Calculated properties

When tetragonal intermetallic Sc$_2$AuIn in P4/mmm, No. 123 is calculated with GGA-PBEsol, the electronic DOS in a window of about ±0.2 eV centered on the Fermi energy is 0.777 states/eV per atom, the average band velocity magnitude at E$_F$ is 3.371 10⁵ m/s, the modulus of elasticity (Hill average) is 81.97 GPa, the elastic constant C$_{11}$ is 111.2 GPa, the elastic constant C$_{12}$ is 74.03 GPa and the elastic constant C$_{13}$ is 83.82 GPa.
When tetragonal intermetallic VCo$_3$ in I4/mmm, No. 139 (fixed VPd$_3$ cell) is calculated with r²SCAN (remark: doubtful), the electronic DOS in a window of about ±0.2 eV centered on the Fermi energy is 0.943 states/eV per atom, the average band velocity magnitude at E$_F$ is 2.967 10⁵ m/s, the spin polarization near the Fermi level is -36.71 % and the highest spin magnetic moment among all atomic sites is 2.183 μ_B.
We ran GGA-PBEsol on monoclinic indium copper tin antimonide In$_2$Cu$_3$SnSb$_3$ in Cm, No. 8 (under uniaxial strain of +1.5% in the [010] direction) (remark: doubtful) and found that its electronic DOS in a window of about ±0.2 eV centered on the Fermi energy is 0.446 states/eV per atom and its ΔE vs. the undeformed cell is 0.445 meV per atom.
When CoPdSi4 in P4/mmm is calculated with GGA-PBEsol, the electronic DOS in a window of about ±0.2 eV centered on the Fermi energy is 0.211 states/eV per atom, the G$_{Hill}$ is 52.80 GPa, the modulus of elasticity (Hill average) is 143.1 GPa, the elastic constant C$_{11}$ is 242.2 GPa, the elastic constant C$_{12}$ is 97.12 GPa and the elastic constant C$_{13}$ is 147.8 GPa.
When trigonal sodium copper sulfide NaCu$_4$S$_4$ in P-3m1, No. 164 is calculated with r²SCAN, the electronic DOS in a window of about ±0.2 eV centered on the Fermi energy is 0.251 states/eV per atom.
We ran LDA (VWN) on GaAs in P63/mmc (on the lattice of AlAs) and found that its electronic DOS in a window of about ±0.2 eV centered on the Fermi energy is 0.393 states/eV per atom and its average band velocity magnitude at E$_F$ is 8.548 10⁵ m/s.
When CdO in P63/mmc is calculated with MS0, the electronic DOS in a window of about ±0.2 eV centered on the Fermi energy is 0.163 states/eV per atom and the average band velocity magnitude at E$_F$ is 2.011 10⁵ m/s.
When tetragonal intermetallic La$_2$Zn$_5$Al$_3$ in P-4m2, No. 115 (at 4.5 GPa) is calculated with SOGGA (remark: doubtful), the electronic DOS in a window of about ±0.2 eV centered on the Fermi energy is 0.379 states/eV per atom.